a-SiO2 with 4.1 F atoms/nm², etch step (*O)2SiF2 + COF2(g) → (*O)SiF3 + *OCOF (COF2 breaking the Si-O back bond; once the site has reacted with 1 HF), at the Si that starts bonded to F at 1.56, F at 1.57, O at 1.60 and O at 1.60 Å, whose 1.60 Å bond breaks, 1.45 nm² cell
functional: r²SCAN+rVV10
remark: one edge is a state of the slab's back; one patch of a glass that a learned potential made; one site of one small amorphous model; the surface is metastable, as it has a lower form
theoretical initial thin-slab band gap including surface states: 6.51 eV
theoretical HOMO–LUMO gap of the thin slab at the transition state, including surface states: 6.18 eV
theoretical HOMO–LUMO gap of the thin slab with the reaction products adsorbed, including surface states: 6.21 eV